Calculated properties

Within DFT-HSE06, a Ca_Al center in ordered Ga0.875Al0.125As [F-43m] (ordered alloy) is found to have a d_NN(Ca–As) at q = 0 of 2.72 Å, a Ca dopant offset from the lattice site at q = 0 of 0.53 Å, a d_NN(Ca–As) at q = -1 of 2.71 Å and a Ca dopant offset from the lattice site at q = -1 of 0.09 Å.